DFT results

Formula & System & Theory & Remark & Equilibrium defect charge for any Fermi-level position within the band gap of monolayer WS2 [e] \\
\hline
interstitial hydrogen close to the interface of a-HfO2 on 1L WS2 & 0.4 Å into the monolayer WS2 from interface 1, bonded to 1 O at charge +1, bonded to 1 Hf at charge -1 & HSE06+D3(BJ) & one site in one model; shallow levels aren't counted & 1 \\